Computed values

formula	space group	case	theory	shortest Mn–Ge interatomic distance [Å]	spring constant for stretching between manganese and the closest germanium atom [eV/Å²]	distance from Mn to each of its 2nd to 4th closest Ge neighbours [Å]	k$_{stretch}$(Mn–Ge) for the 2nd–4th closest Ge atoms to Mn [eV/Å²]
diamond-cubic Ge	Fd-3m	Mn$_{\mathrm{Ge}}$ defect, uncharged, 3 unpaired e⁻	r²SCAN	2.43	7.3	2.46	5.7